compound; space group; system; method; result; lab value
LiIn4AlSe3S5; R3m, #160; -; r²SCAN+rVV10; bulk modulus B 67 GPa; -
lead magnesium selenide Pb4MgSe5; C2/m, #12; -; r²SCAN+rVV10; mean atomic volume 27.3 A^3/atom; -
Cs4Ni3O5(O2); C2/m; -; r²SCAN+U; mean atomic volume 23.0 A^3/atom; -
Pt4Te3Se; R3m, #160; -; r²SCAN+D4; mean atomic volume 22.2 A^3/atom; -
lanthanum manganese oxide La2Mn2O7; Fd-3m, #227; -; r²SCAN+U; bulk modulus B 177 GPa; -
ScTi3N3; Cm; spin-orbit: if heavy; isotropic Eliashberg theory in r²SCAN; Tc from the isotropic Eliashberg equations using r2SCAN with any SOC correction applied 0.2 K; -
zinc gallium tin nitride ZnGa2SnN4; I-4, #82; (100) facet; r²SCAN; surface energy σ 1.85 J/m²; -
Ba2Fe4OS5; P21, #4; -; r²SCAN; "D_calc 4.18 g/cc; energy of cohesion 4.70 eV atom⁻¹"; -
calcium boride CaB2; P6/mmm, #191; -; anisotropic Eliashberg theory in r²SCAN; anisotropic Migdal–Eliashberg critical temperature Tc calculated with r²SCAN 68.8 K; -
LiMg8Cu8Sn4Ge4; F-43m, #216; -; r²SCAN+rVV10; "smallest eigenvalue of the plasma frequency tensor 5.95 eV; principal plasma energy ratio ħω_p,mid/ħω_p,max 1; fraction of incident solar radiation absorbed by a flat surface 34 %"; -
Hf-Ti-Ta-Al compound HfTiTa2Al3; P-6m2, #187; -; r²SCAN, at 300 K with vibrations; mean atomic volume at T = 300 K (r²SCAN, lattice vibrations included) 17.31 A^3/atom; -
trigonal BaSi2; P-3m1; spin-orbit: if heavy; r²SCAN; "logarithmic moment ω_log of the Eliashberg spectral function at the r2SCAN level, after any spin-orbit correction 21.3 meV; clean-limit λL (r2SCAN, SOC-corrected where applicable) 66 nm; clean-limit coherence length (r2SCAN, with any SOC correction) 6229 nm; r2SCAN λ⟨ω²⟩ with spin-orbit correction where applied 253 meV²"; -
As2TeO8; P41; -; AMSET (on r²SCAN's bands); "μn (photodiode) 68.1 cm²/Vs; photodiode hole mobility μh 4.5 cm²/Vs"; -
nickel silicide Ni5Si3; C2/c, #15; (311) facet, spin polarisation off; r²SCAN; WF 4.97 eV; -
barium tungsten oxide Ba3WO6; P21/c, #14; -; r²SCAN+U; mean atomic volume 16.3 A^3/atom; -
CoGe; P-62m; spin-orbit: if heavy; r²SCAN; "phonon-limited resistivity at 300 K along the most conductive direction (r2SCAN, with any spin-orbit correction) 2.33 μΩ-cm; resistivity anisotropy ρ_max/ρ_min (r2SCAN, with any spin-orbit correction) 23.07; phonon-limited resistivity at 77 K from the Ziman formula (r2SCAN, including any spin-orbit correction) 0.90 μΩ-cm; phonon-limited TCR at 300 K (r2SCAN, including any SOC correction) 0.371 % per K; r2SCAN Drude scattering time τ of electrons at 300 K, including any SOC correction 30.2 fs; plasma energy ħω_p calculated with r2SCAN, including any SOC shift 5.01 eV"; -
La-Zn-Al compound LaZn10Al; I41/amd, #141; (210) facet; r²SCAN; WF 4.10 eV; -
sapphire (Al2O3); -; temperature: 300, bands: hse06, carriers: electrons, doping: 19; AMSET (r²SCAN's bands fitted to HSE06's, with spin-orbit coupling); "μe (AMSET, 300 K) 363 cm²/Vs; electron drift mobility along the second-best axis at T = 300 K from AMSET 370 cm²/Vs; fraction of electron scattering due to polar phonons in the pure crystal at 300 K 81 %; electron POP scattering rate at 300 K (undoped crystal) 10.1 per ps; μn from AMSET at 300 K and 10¹⁹ electrons/cm³ 138 cm²/Vs; electrical conductivity at an electron concentration of 10¹⁹ cm⁻³ and 300 K (AMSET) 220 S/cm"; electron mobility = 3 cm²/(V s) (trigonal)
Li2CaYPd2PbBi; P-4m2, #115; -; r²SCAN+rVV10; bulk modulus B 68 GPa; -
CaLa3Al6Th4Si6O10; R3m, #160; (0001) facet; r²SCAN; surface energy σ 0.99 J/m²; -
CaYNbVO6; Pc, #7; -; r²SCAN+U; "largest atomic magnetic moment 2.09 Bohr magnetons; spontaneous magnetization 0.00 T; magnetic energy difference ΔE = E_other − EFM (lowest-energy other order) -13 meV per magnetic atom"; -
PbGa2Al3TaO11; P63mc, #186; -; r²SCAN; mean atomic volume 10.6 A^3/atom; -
Zr-Re-Os compound Zr6ReOs2; I4/mcm, #140; -; Meep, on r²SCAN; "extinction ratio of the wire grid at 365 nm 35.0 dB; wire-grid transmittance T at λ = 365 nm 65 %"; -
strontium calcium hydride Sr2CaH6; P-3m1, #164; -; HSE06+D3; mean atomic volume 14.8 A^3/atom; -